Simulation summary

| Crystal | Space group | Case | Functional | Calculated smallest direct gap [eV] |
|---|---|---|---|---|
| SnZnS2 | P-6m2 | at 1 GPa | rev-vdW-DF2 | 0.490 |
| LuTaO<sub>4</sub> | P-4m2, #115 | at 5 gigapascals | DFT-PBE | 2.701 |
| ordered Sr<sub>0.5</sub>Ca<sub>0.5</sub>HfO<sub>3</sub> | I-42m, #121 | (001) biaxial strain, ε<sub>∥</sub> = -3.6%, ε<sub>⊥</sub> = 0 | DFT (LDA) | 4.120 |
| LiHTa<sub>2</sub>O<sub>6</sub> | R3, #146 | at 5 gigapascals | PBE0@PBE | 6.190 |